{"formula": "BaAs", "sg": "P-62m", "xc": "r2SCAN+rVV10 shifted to the HSE06 gap", "calculated onset above band gap [eV]": 0.78, "onset of direct absorption at 10 per μm [eV]": 1.90, "direct absorption at 589 nm [per μm]": 17, "efficiency of an ideal solar cell 0.5 μm thick by direct absorption [%]": 15.7}
{"formula": "PbLiRb₂F₆", "sg": "R3̄m, no. 166", "xc": "DFT (r2SCAN)", "nearest neighbours (Li–F) [Å]": 1.78, "nearest neighbours (Pb–F) [Å]": 2.07, "nearest neighbours (Rb–F) [Å]": 2.88}
{"formula": "Zn₆Nb₂Sc", "sg": "P6/mmm, no. 191", "xc": "DFT (r2SCAN)", "bulk modulus [GPa]": 125}
{"formula": "Cs₂SbF₈", "sg": "C2/m, no. 12", "xc": "DFT (r2SCAN)", "volume [Å³/atom]": 23}
{"formula": "ZnMgCa₆", "sg": "I4/mmm, no. 139", "xc": "DFT (r2SCAN)", "interband ε2 (0.5 eV)": 46, "interband ε2 (0.75 eV)": 24, "interband ε2 (1 eV)": 21, "interband ε2 (1.25 eV)": 15, "interband ε2 (1.5 eV)": 7.8, "interband ε2 (2 eV)": 4.0}
{"formula": "VHgLiO₄", "sg": "P4̄2₁m, no. 113", "xc": "r2SCAN+rVV10", "electron density of states mass [m_e]": 2.2, "effective density of conduction states at 300 K [per cm³]": 8e+19, "distance to the next conduction band [eV]": 0.09, "hole mass [m_e]": 4.1, "hole density of states mass [m_e]": 9.2, "effective density of valence states at 300 K [per cm³]": 7e+20}
{"formula": "Nb₃MnMg₄N₈", "sg": "R3̄m, no. 166", "xc": "DFT (r2SCAN)", "interband ε2 (3 eV)": 6.7, "interband ε2 (5 eV)": 4.5}
{"formula": "Rh₄Y₃Ca", "sg": "P4/mmm, no. 123", "xc": "DFT (r2SCAN)", "permittivity at 633 nm (ε1)": -5.5, "permittivity at 633 nm (ε2)": 9.1}
{"formula": "SnCu₃F₈", "sg": "C222, no. 21", "xc": "DFT (r2SCAN)", "log moment slope with log volume": -0.11, "hydrostatic bulk modulus [GPa]": 37.7}
{"formula": "InCaTl₂Cl₅", "sg": "Cmc2₁, no. 36", "xc": "r2SCAN+rVV10", "field gradient Vzz (Ca) [×10²¹ V/m²]": -0.87, "field gradient's asymmetry (Ca)": 0.96, "quadrupole coupling size (Ca) [MHz]": 0.861, "highest NQR line (Ca) [MHz]": 0.166, "field gradient Vzz (In) [×10²¹ V/m²]": 4.53, "field gradient's asymmetry (In)": 0.87}
{"formula": "C24H16HgMn2N4S6Sb2", "sg": "P-1", "xc": "r2SCAN+rVV10", "mean Bader charge (N) [e]": -1.35, "mean Bader charge (H) [e]": 0.09, "mean Bader charge (Mn) [e]": 1.35, "mean Bader charge (Hg) [e]": 0.59, "mean Bader charge (C) [e]": 0.17, "mean Bader charge (Sb) [e]": 1.17}
{"formula": "ScAsTe", "sg": "P4/nmm, no. 129", "xc": "DFT (r2SCAN)", "states at the Fermi level [per eV per atom]": 0.32}
{"formula": "CrCoRbF₆", "sg": "C2/m, no. 12", "xc": "r2SCAN+U", "energy above hull [meV/atom]": 0.0, "density [g/cm³]": 3.78}
{"formula": "RhPt3Si4", "sg": "Pm", "xc": "DFT (r2SCAN)", "states at Fermi level with spin-orbit coupling [per eV per atom]": 0.23, "cohesive energy with spin-orbit coupling [eV/atom]": 5.67}
{"formula": "AuAgMgSc", "sg": "F4̄3m, no. 216", "xc": "DFT (r2SCAN)", "electrons per atom (filled shells, Sc 3d)": 2.0, "band centre from the Fermi level (filled shells, Sc 3d) [eV]": -2.06, "electrons per atom (filled shells, Ag 4d)": 9.8, "band centre from the Fermi level (filled shells, Ag 4d) [eV]": -5.37, "electrons per atom (filled shells, Au 5d)": 9.7, "band centre from the Fermi level (filled shells, Au 5d) [eV]": -5.07}
{"formula": "In₂CaSr₂Sb₄", "sg": "C2/m, no. 12", "xc": "r2SCAN+rVV10", "shear modulus [GPa]": 16.3, "Young's modulus [GPa]": 42.6, "Poisson ratio": 0.31, "density [g/cm³]": 5.37, "hydrostatic bulk modulus [GPa]": 36.0, "universal anisotropy index": 0.35}
{"formula": "MnMg₁₄CuO₁₆", "sg": "Pmmm, no. 47", "xc": "r2SCAN+U", "elastic constant (C44) [GPa]": 141, "elastic constant (C55) [GPa]": 141, "elastic constant (C66) [GPa]": 146}
{"formula": "Na2LaCeF8", "sg": "I-4m2", "xc": "r2SCAN+U", "nearest neighbours (Ce–F) [Å]": 2.40, "nearest neighbours (La–F) [Å]": 2.42, "nearest neighbours (Na–F) [Å]": 2.46}
{"formula": "Sc3ZrIr4", "sg": "R-3m", "xc": "DFT (r2SCAN)", "interband ε2 (3 eV)": 8.4, "interband ε2 (5 eV)": 17}
{"formula": "Ba3Pd4Bi4", "sg": "Immm", "xc": "r2SCAN+rVV10", "states at Fermi level with spin-orbit coupling [per eV per atom]": 0.44}
{"formula": "PdIrRh", "sg": "Pmmn, no. 59", "xc": "DFT (r2SCAN)", "absorption of a small sphere in water (400 to 700 nm) [μm²/μm³]": 7.5, "absorption of a small sphere in water (700 to 1350 nm) [μm²/μm³]": 1.5}
{"formula": "C3H7N4Cl", "sg": "C2/c", "xc": "r2SCAN+rVV10", "nearest neighbours (H–N) [Å]": 1.02, "nearest neighbours (C–H) [Å]": 1.08, "nearest neighbours (C–N) [Å]": 1.34, "nearest neighbours (H–Cl) [Å]": 2.28}
{"formula": "C₁₀H₁₄Cl₂N₁₀O", "sg": "P2/c, no. 13", "xc": "r2SCAN+rVV10", "mean Bader basin volume (C) [Å³]": 7.4, "mean Bader basin volume (H) [Å³]": 3.4, "mean Bader basin volume (O) [Å³]": 18.7, "mean Bader basin volume (N) [Å³]": 14.9, "mean Bader basin volume (Cl) [Å³]": 35.8}
{"formula": "USr₂K₃S₆", "sg": "C2/m, no. 12", "xc": "r2SCAN+rVV10", "electron mass (along b) [m_e]": 6.3, "electron mass (at 9° from [101]) [m_e]": 6.9, "electron mass (at 6° from [10−1]) [m_e]": 8.9}